compound, symmetry, case, functional, remark, result
BaMn3O4, Cmmm, at the lattice parameters of BaCu3O4, GGA-PBEsol, -, density of states within about 0.2 eV of the Fermi level 0.462 states/eV per atom; spin polarisation near the Fermi level -45.56 %; largest spin moment on one atom 3.376 μB
TiNi4Si5, P4/mmm, -, GGA-PBEsol, -, formation energy -0.44 eV/atom
MnFeCo6, Cmmm, -, GGA-PBEsol, doubtful, formation energy 0.05 eV/atom
SrMnPb, P4/nmm, at the lattice parameters of SrMnGe, HSE, -, theoretical band gap 0.00 eV
Zn4SnSiO8, P3m1, -, BLYP+D3, -, mean electron effective mass 0.26 m_e
Hf3Ti3CoSeS, P-6, "+1.6% equibiaxial strain in (0001), other strain components zero", PBEsol+DMFT, -, largest lasting moment of a d shell in the paramagnet 0.145 μB; largest instantaneous moment of a d shell 1.616 μB; mass enhancement of the quasiparticles 1.152
AlGa, R-3m, -0.5% biaxial strain in the (0001) plane, HSE, -, theoretical band gap 0.00 eV
Ti5TaCo6, Cmmm, -, r²SCAN, -, formation energy -0.39 eV/atom
Ba2CoKN, P4/mmm, -, LDA, -, formation energy -0.08 eV/atom
Hf4ZrTi3O4, Cm, -0.8% isotropic strain within the (010) plane, r²SCAN, -, lattice constant a 10.02 Å; lattice constant b 6.289 Å; lattice constant c 7.316 Å; density 9.970 g/cm³; mean distance to the nearest neighbour 2.202 Å; shortest distance from O to its first shell of neighbours 2.142 Å
Ta4Mo, R-3m, -, EAM (force field), without LO-TO splitting, highest zone-center phonon frequency 186 cm-1
Bi3S4, R-3m, -, rVV10, without LO-TO splitting, highest zone-center phonon frequency 237 cm-1
BeCd6Se5Te2, R3m, -, PET-MAD-S 1.6 (machine-learned potential), -, elastic constant C44 14.36 GPa; Poisson's ratio (Hill average) 0.344; longitudinal speed of sound in a polycrystal 3.526 km/s; transverse speed of sound in a polycrystal 1.718 km/s; elastic Debye temperature 187.4 K
Rb2NaCoH6, P-3m1, -, BEEF-vdW, -, shear modulus (Hill average) 8.46 GPa; Young's modulus (Hill average) 21.03 GPa; elastic constant C11 29.94 GPa; elastic constant C12 8.98 GPa; elastic constant C13 -0.72 GPa
Au2Se, P-3m1, -, optPBE-vdW, -, elastic Debye temperature 152.8 K
AuAg2Te2, C2/m, +1.2% isotropic strain within the (010) plane, mBEEF, -, reflectance at 589 nm 51.66 %; refractive index at 589 nm 2.966; extinction coefficient at 589 nm 2.969; refractive index at 193 nm 1.254; extinction coefficient at 193 nm 1.753